Simulation summary

formula & symmetry & system & theory & remark & result \\
\hline
TiMoN & I41md & (110) surface, 7.4 Å film & DFT-PBEsol & - & D(E) averaged from about 0.2 eV below to about 0.2 eV above E_F 0.826 states/eV per atom \\
Sc2TaNbRu4Si4 & Pm & - & DFT-PBE & - & calculated band gap 0.0 eV \\
Hg2STe & R3m & (11-20) surface, 6.5 Å film & DFT (LDA) & - & electron affinity χ 4.6 eV \\
AsVO4 & Cmcm & - & DFT-PBE & - & highest spin moment of any atom 1.782 Bohr magnetons \\
Ga2TeSe & R3m & sheet, 2 layers & PBE+D3(BJ) & doubtful & electron affinity χ 4.5 eV \\
SrCdSi3 & I4mm & - & revPBE+D3(BJ) & - & D(E) averaged from about 0.2 eV below to about 0.2 eV above E_F 0.316 states/eV per atom \\
PtCoFe & Imm2 & (100) surface, 3.9 Å film & DFT-PBEsol & - & magnetic moment per atom 1.8 μB per atom \\
beta-NaS & - & neutral S vacancy defect, 32-atom cell, Na-rich & r2SCAN+D3(BJ) & doubtful: it includes the strain energy of another functional's geometry & defect formation enthalpy ΔH_f -1.1 eV \\